- HfSiC₂ in P3m1, #156, lattice fixed to that of TiSiC₂: PBEsol average nearest-neighbor distance ⟨d_NN⟩ 1.906 Å, avg. NN distance at the Hf site (4 neighbors) 2.042 Å
- BiSbSe₃, 2D sheet: LDA ΔE_f -0.26 eV atom⁻¹
- PbCd₆HgSe₈ in Pm, #6, biaxial ε_∥ = +1.5%, (001) plane: HSE06@PBE computed band gap 0.74 eV
- Lu₅Mn₆Co₁₃ in R-3m, #166: PBE maximum site-projected spin moment 1.520 Bohr magnetons
- PbO, 2D sheet: PBEsol average nearest-neighbor distance ⟨d_NN⟩ 2.318 Å, thickness excluding van der Waals radii 2.397 Å, avg. NN distance at the Pb site (4 neighbors) 2.318 Å
- CoHfF₆ in Fm-3m, #225: PET-OMat-S (machine-learned potential) Hill-averaged shear modulus G_H 31.97 GPa, Young's modulus E in the Hill approximation 84.74 GPa, C11 180.9 GPa, C12 30.65 GPa, C44 16.51 GPa, isotropic Poisson ratio (VRH) 0.325
- Mg₆ZnO₇ in R-3m, #166, biaxial ε_∥ = +1.2%, (0001) plane: PBE volume 9.9 Å3/atom
- SbOH in Fddd, #70, at 9 GPa: HSE06 computed band gap 0.00 eV
- ordered Sc₀.₈In₀.₂N in R-3m, #166: PBE ΔE_f -1.45 eV atom⁻¹
- Zn₂SnSiO₆ in R3, #146: rigid-ion Morse (force field) volume 10.1 Å3/atom
- Ti₂CN in R-3m, #166, biaxial ε_∥ = -2%, (0001) plane: PBE lattice strain Δd/d_0 of the (0001) planes 1.167 %
- ordered Zr₀.₅Ti₀.₅Si in Pmn2₁, #31, -3% [010] uniaxial strain: r2SCAN volume 16.0 Å3/atom